With GFN1-xTB (tight binding), we obtain for Ga₄SbP₃ [No. 215] a G_Hill of 32.79 GPa, an E_Hill of 84.55 GPa, a second-order elastic constant C11 of 97.15 GPa, a second-order elastic constant C12 of 51.71 GPa, a second-order elastic constant C44 of 41.93 GPa and a VRH Poisson's ratio of 0.289.
With SevenNet-l3i5 (machine-learned potential), we obtain for GaCu₂Zn [No. 123] a G_Hill of 14.23 GPa, an E_Hill of 40.94 GPa, a second-order elastic constant C11 of 143.5 GPa, a second-order elastic constant C12 of 96.74 GPa, a second-order elastic constant C13 of 104.3 GPa and a second-order elastic constant C33 of 112.8 GPa.
With MACE-MPA-0 (machine-learned potential), we obtain for TaMo₃C₄ [No. 221] a G_Hill of 152.3 GPa, an E_Hill of 400.5 GPa, a second-order elastic constant C11 of 662.0 GPa, a second-order elastic constant C12 of 208.8 GPa and a second-order elastic constant C44 of 116.2 GPa.
Calculations on Mg₃SSe₂ [No. 156] with SevenNet-0 (machine-learned potential) yield a G_Hill of 17.30 GPa, an E_Hill of 46.33 GPa, a second-order elastic constant C11 of 75.41 GPa, a second-order elastic constant C12 of 35.84 GPa, a second-order elastic constant C13 of 30.41 GPa and a second-order elastic constant C33 of 88.73 GPa.
With GFN1-xTB (tight binding), we obtain for C7Si [P3m1] a G_Hill of 317.7 GPa, an E_Hill of 752.7 GPa, a second-order elastic constant C11 of 841.5 GPa, a second-order elastic constant C12 of 143.2 GPa, a second-order elastic constant C13 of 153.1 GPa and a second-order elastic constant C33 of 1012 GPa.
With SevenNet-l3i5 (machine-learned potential), we obtain for TaNbO₄ [No. 65] a G_Hill of 69.47 GPa, an E_Hill of 188.7 GPa, a VRH Poisson's ratio of 0.358, a longitudinal sound velocity v_l (polycrystalline) of 6.397 km/s, a transverse elastic wave velocity in the polycrystal of 3.009 km/s and a Debye characteristic temperature from elastic data of 438.1 K.
Calculations on PbCd₂SSe₂ [No. 164] with PET-MAD-S 1.6 (machine-learned potential) yield a G_Hill of 26.13 GPa, an E_Hill of 68.83 GPa, a second-order elastic constant C11 of 93.91 GPa, a second-order elastic constant C12 of 46.71 GPa, a second-order elastic constant C13 of 46.66 GPa and a second-order elastic constant C33 of 96.89 GPa.
With GFN1-xTB (tight binding), we obtain for SnGe [No. 194] a G_Hill of 30.38 GPa, an E_Hill of 82.63 GPa and an energy per atom referenced to the C2/m structure of 99.52 meV/atom.
With PET-MAD-S 1.6 (machine-learned potential), we obtain for Pb₂V₂O₇ [No. 227] a G_Hill of 58.57 GPa, an E_Hill of 155.1 GPa, a second-order elastic constant C11 of 241.2 GPa, a second-order elastic constant C12 of 99.35 GPa, a second-order elastic constant C44 of 51.53 GPa and a VRH Poisson's ratio of 0.324.
With MACE-MPA-0 (machine-learned potential), we obtain for TaCoTi [No. 156] a G_Hill of 30.74 GPa, an E_Hill of 86.32 GPa, a second-order elastic constant C11 of 190.9 GPa, a second-order elastic constant C12 of 158.0 GPa, a second-order elastic constant C13 of 117.7 GPa and a second-order elastic constant C33 of 188.5 GPa.
With SevenNet-0 (machine-learned potential), we obtain for InSc3O6 [Pm] a G_Hill of 45.01 GPa, an E_Hill of 122.8 GPa, a VRH Poisson's ratio of 0.364, a longitudinal sound velocity v_l (polycrystalline) of 6.885 km/s, a transverse elastic wave velocity in the polycrystal of 3.180 km/s and a Debye characteristic temperature from elastic data of 454.8 K.
With PET-MAD-S 1.6 (machine-learned potential), we obtain for ZrVSiGe [Pm] a G_Hill of 77.98 GPa and an E_Hill of 197.0 GPa.
With MACE-MPA-0 (machine-learned potential), we obtain for Ga₆N₅P [No. 8] a G_Hill of 67.62 GPa, an E_Hill of 168.4 GPa, a VRH Poisson's ratio of 0.245, a Vickers hardness (empirical model) of 10.21 GPa, a longitudinal sound velocity v_l (polycrystalline) of 6.033 km/s and a transverse elastic wave velocity in the polycrystal of 3.504 km/s.
Calculations on TiGeO₄ [No. 65] with SevenNet-0 (machine-learned potential) yield a G_Hill of 106.5 GPa, an E_Hill of 269.3 GPa, a VRH Poisson's ratio of 0.264, a longitudinal sound velocity v_l (polycrystalline) of 8.171 km/s, a transverse elastic wave velocity in the polycrystal of 4.625 km/s and a Debye characteristic temperature from elastic data of 704.8 K.
With SevenNet-l3i5 (machine-learned potential), we obtain for Sn₇Si₅ [No. 156] a G_Hill of 15.19 GPa, an E_Hill of 41.63 GPa, a second-order elastic constant C11 of 72.28 GPa, a second-order elastic constant C12 of 40.06 GPa, a second-order elastic constant C13 of 42.09 GPa and a second-order elastic constant C33 of 90.10 GPa.
Calculations on La₂Y₂Si₃ [No. 187] with PET-OMAD-S (machine-learned potential) yield a G_Hill of 11.28 GPa, an E_Hill of 31.60 GPa, a second-order elastic constant C11 of 73.07 GPa, a second-order elastic constant C12 of 61.57 GPa, a second-order elastic constant C13 of 34.65 GPa and a second-order elastic constant C33 of 76.15 GPa.